First-principles data

* In4Al4P3As5 (space group Cm), neutral As-on-Al antisite (next to 1 As and 3 P), 32-atom cell: HSE06 computed maximum gap around the Fermi energy 0.692 eV, computed E<sub>LUMO</sub> − E<sub>HOMO</sub> 0.692 eV
* Cr2FeAl (space group F-43m), (110) surface, 6.0 Å film: mBEEF (remark: doubtful) magnetic moment per atom 0.7 μB/atom
* BaPd<sub>2</sub>Ga (space group P6<sub>3</sub>/mmc), (10-10) facet, 3.8 Å slab: PBEsol density of states N(E) averaged over approximately E<sub>F</sub> ± 0.2 eV 0.549 states/eV per atom
* Sc<sub>3</sub>Zn<sub>2</sub>Ga (space group P4/mmm), neutral Sc-on-Zn antisite, supercell size: 24 atoms: r2SCAN+D3(BJ)+SOC density of states N(E) averaged over approximately E<sub>F</sub> ± 0.4 eV 0.875 states/eV per atom
* Sc3NiZn2 (space group P4/mmm), (110) surface, 4.6 Å film: r²SCAN mean nearest-neighbour distance 2.631 Å, slab thickness d between the centres of the outermost atoms 2.571 Å, minimum atomic pair distance r<sub>min</sub> 2.467 Å
* SrAu<sub>4</sub>Sn (space group F-43m), neutral Sn-on-Au antisite, supercell size: 24 atoms: AM05 computed E<sub>LUMO</sub> − E<sub>HOMO</sub> 0.000 eV
* nickel perrhenate (NiRe<sub>2</sub>O<sub>8</sub>) (space group P-3m1), atomically thin sheet, thickness 1 layer: rVV10 magnetic moment per atom 0.2 μB/atom
* TiRh<sub>2</sub> (space group Cmmm), (100) facet, 7.6 Å slab: PBEsol surface energy γ 2.7 J/m²